First-principles data

* MgCdO2 in Pna21, temperature: 300: r2SCAN meta-GGA largest principal value of the r2SCAN BTE lattice thermal conductivity tensor at room temperature 12.38 W/mK, r2SCAN-BTE orientationally averaged lattice thermal conductivity at room temperature in the isotopically pure limit 11.46 W/mK, Γ_4ph/Γ_total of heat-carrying phonons at room temperature (r2SCAN, BTE) 9.5 %, mean free path above which phonons carry half of the heat at room temperature (Boltzmann transport, r²SCAN) 97.6 nm, r2SCAN-BTE κl ∥ a at room temperature 10.24 W/mK, component of the lattice thermal conductivity tensor along b at room temperature (DFT-r2SCAN, BTE) 10.27 W/mK